lanthanum iridium oxide La6IrO12 (R-3) by HSE => calculated smallest direct band-gap energy Eg,dir 2.34 eV
rubidium sodium iron oxide Rb2NaFeO3 (Cmme) by HSE => calculated smallest direct band-gap energy Eg,dir 4.14 eV